formula, symmetry, case, method, remark, lattice thermal conductivity at 300 K with a boundary scattering length of 20 nm [W/mK], lattice thermal conductivity at 300 K with a boundary scattering length of 100 nm [W/mK], lattice thermal conductivity at 300 K with a boundary scattering length of 1000 nm [W/mK]
3C-SiC, "F-43m, #216", "lithium-on-carbon substitution (LiC), defect charge +1, 2S = 2, off-center Li (vacancy-interstitial-like geometry), n_def = 1×10²⁰ cm⁻³, phonon-carrier scattering not included", PBEsol (partly with r²SCAN force constants) + T-matrix and Boltzmann transport, "the same calculation in r2SCAN missed its lab check on dopants that give free carriers; the defect's scattering is probably a little low; leaves out scattering by the defect's spin or reorientation; may not be converged in the phonon mesh; from a small supercell, whose images affect the defect strongly; rough, as an atom is too loosely held to be harmonic; sensitive to a small gap between the defect's levels", 25.9, 48.6, 64.2